1. bare Ru(0001) surface, surface Ru atom (bonded to 9 Ru, and to O of the adsorbate; level with the adsorbate-free surface's top heavy atom) beside intact adsorbed butanal, adsorbate coverage of 0.99 per nm²: r2SCAN+rVV10 shortest bond length Ru-Ru 2.58 Å, longest bond length Ru-Ru 2.74 Å, bond length Ru-O (to the adsorbate) 2.12 Å